First-principles data

B20 PtAl (under uniaxial strain of +1.5% in the [110] direction, other dimensions fixed) was studied in vdW-DF3-opt1, where its average DOS within approximately ±0.2 eV of the Fermi level equals 0.218 states/eV per atom.
Within DFT-r2SCAN, Sc4Ru in I4/m is found to have an average DOS within approximately ±0.2 eV of the Fermi level of 1.007 states/eV per atom.
rock-salt GaP in Fm-3m was studied in HSEsol+SOC, where its average DOS within approximately ±0.2 eV of the Fermi level equals 0.450 states/eV per atom and its Fermi velocity averaged over the Fermi surface equals 8.888 10⁵ m/s.
HfRh5 in Cmmm (on the lattice of TiRh5) was studied in LAK, where its average DOS within approximately ±0.2 eV of the Fermi level equals 0.955 states/eV per atom.
Within r²SCAN+rVV10, tetragonal Ta₂CrMo in P4/mmm is found to have an average DOS within approximately ±0.2 eV of the Fermi level of 0.881 states/eV per atom and a Fermi velocity averaged over the Fermi surface of 5.304 10⁵ m/s.
Within DFT-r2SCAN, tetragonal Y₂FeO₄ in I4/mmm (at p = 6 GPa) is found to have an average DOS within approximately ±0.2 eV of the Fermi level of 0.267 states/eV per atom, a spin polarisation of the electronic states near the Fermi level of -37.12 % and a largest single-site spin moment (m_max) of 2.705 μ_B.
tetragonal La₃Au₂ in P4/mbm was studied in AM05, where its average DOS within approximately ±0.2 eV of the Fermi level equals 1.165 states/eV per atom.
Within DFT (LDA), tetragonal Mn₂FePtNi₂ in P4mm is found to have an average DOS within approximately ±0.2 eV of the Fermi level of 0.973 states/eV per atom, a spin polarisation of the electronic states near the Fermi level of -25.83 % and a largest single-site spin moment (m_max) of 3.264 μ_B.
orthorhombic EuPtAl₂ in Cmcm was studied in PBEsol+SOC, where its average DOS within approximately ±0.2 eV of the Fermi level equals 1.617 states/eV per atom, its largest single-site spin moment (m_max) equals 6.456 μ_B and its magnitude of the largest atomic orbital magnetic moment equals 0.540 μ_B.
Within DFT-PBEsol, AgCo2GaTe4 in I-42m (remark: not the ground state; doubtful) is found to have an average DOS within approximately ±0.2 eV of the Fermi level of 0.866 states/eV per atom.
tetragonal Hg₂MgTe₃ in I4/mmm was studied in DFT-HSE06, where its average DOS within approximately ±0.2 eV of the Fermi level equals 0.286 states/eV per atom.
NiAs-type AlAs in P6₃/mmc (under uniaxial strain of +2% in the [0001] direction, other dimensions fixed) was studied in TPSS, where its average DOS within approximately ±0.2 eV of the Fermi level equals 0.235 states/eV per atom, its Fermi velocity averaged over the Fermi surface equals 5.841 10⁵ m/s, its E_strained − E_unstrained equals 2.990 meV per atom and its σ_uniaxial (tensile > 0) equals 2.923 GPa.
cubic Ca₈Rh in Fm3̄m was studied in MS2 (remark: doubtful), where its average DOS within approximately ±0.2 eV of the Fermi level equals 0.760 states/eV per atom.
tetragonal Zn₆LaSc in P4/mmm was studied in TM, where its average DOS within approximately ±0.2 eV of the Fermi level equals 0.360 states/eV per atom.
Within rev-vdW-DF2, rhombohedral CrAs₂Se₆ in R3 (biaxially strained by +1.6% in the (0001) plane) is found to have an average DOS within approximately ±0.2 eV of the Fermi level of 0.473 states/eV per atom, a spin polarisation of the electronic states near the Fermi level of 84.91 %, a largest single-site spin moment (m_max) of 2.410 μ_B, an E_strained − E_unstrained of 1.785 meV per atom and a mean in-plane stress σ∥ (positive = tensile) of 0.777 GPa.
Within TASK, Zn5Se4Te in Immm (remark: doubtful) is found to have an average DOS within approximately ±0.2 eV of the Fermi level of 0.098 states/eV per atom.
Ni2AuTe6 in P-31m was studied in DFT-HSE06, where its average DOS within approximately ±0.2 eV of the Fermi level equals 0.450 states/eV per atom.
Within PBEsol+SOC, tetragonal MnAl in P4/mmm is found to have an average DOS within approximately ±0.2 eV of the Fermi level of 0.542 states/eV per atom, a largest single-site spin moment (m_max) of 2.266 μ_B and a magnitude of the largest atomic orbital magnetic moment of 0.029 μ_B. As measured, MnAl (τ, P4/mmm) has an ordered moment of 1.94 μB (for Mn).
cubic Zn₂Sr in Fd3̄m was studied in DFT-PBEsol, where its average DOS within approximately ±0.2 eV of the Fermi level equals 0.705 states/eV per atom.
hexagonal SrPdAl in P6̄2m was studied in MS0, where its average DOS within approximately ±0.2 eV of the Fermi level equals 0.540 states/eV per atom.
tetragonal LuNiGa₅ in P4/mmm (biaxially strained by +3% in the (001) plane) was studied in DFT-r2SCAN, where its average DOS within approximately ±0.2 eV of the Fermi level equals 0.352 states/eV per atom, its E_strained − E_unstrained equals 15.32 meV per atom and its mean in-plane stress σ∥ (positive = tensile) equals 4.742 GPa.
Within EV93, CuCdGe2As4 in I-4 is found to have an average DOS within approximately ±0.2 eV of the Fermi level of 0.488 states/eV per atom.
Within DFT (LDA), Nb6IrCo in I4/mmm is found to have an average DOS within approximately ±0.2 eV of the Fermi level of 1.001 states/eV per atom.
CrAl3 in I4/mmm (+2% uniaxial strain along [001]) was studied in DFT (LDA) (remark: not the ground state), where its average DOS within approximately ±0.2 eV of the Fermi level equals 0.587 states/eV per atom, its spin polarisation of the electronic states near the Fermi level equals 27.63 %, its largest single-site spin moment (m_max) equals 1.764 μ_B, its MAE (positive for easy axis) equals 0.013 meV per atom, its magnetocrystalline anisotropy energy density (positive for an easy axis) equals 0.147 MJ/m³ and its atomic orbital magnetic moment (most magnetic element) equals 0.004 μ_B.
Within optB88-vdW, cubic Ta₃WC₄ in Pm3̄m is found to have an average DOS within approximately ±0.2 eV of the Fermi level of 0.365 states/eV per atom.
V in Im-3m (+2% biaxial strain in the (111) plane) was studied in TM, where its average DOS within approximately ±0.2 eV of the Fermi level equals 1.706 states/eV per atom, its Fermi velocity averaged over the Fermi surface equals 3.982 10⁵ m/s, its E_strained − E_unstrained equals 0.835 meV per atom and its mean in-plane stress σ∥ (positive = tensile) equals 0.738 GPa.
Within DFT-r2SCAN, hexagonal V₄ZnC₂As in P6̄m2 (uniaxial strain ε = +1.5% along [112̄0]) is found to have an average DOS within approximately ±0.2 eV of the Fermi level of 0.521 states/eV per atom, an E_strained − E_unstrained of 2.304 meV per atom and a σ_uniaxial (tensile > 0) of 4.031 GPa.
Within DFT (LDA), tetragonal ZrPd₅Ga in P4/mmm (uniaxial strain ε = -1% along [001]) is found to have an average DOS within approximately ±0.2 eV of the Fermi level of 0.171 states/eV per atom.
Within TM, tetragonal VMo₅Ge₂ in P4̄m2 is found to have an average DOS within approximately ±0.2 eV of the Fermi level of 0.504 states/eV per atom.
rhombohedral HfTi₃C₂N₂ in R3̄m was studied in PBEsol+SOC, where its average DOS within approximately ±0.2 eV of the Fermi level equals 0.324 states/eV per atom.
YAgAl in Imm2 was studied in DFT (LDA), where its average DOS within approximately ±0.2 eV of the Fermi level equals 0.541 states/eV per atom.
Within WC, HfIrAu in Cmcm is found to have an average DOS within approximately ±0.2 eV of the Fermi level of 0.486 states/eV per atom.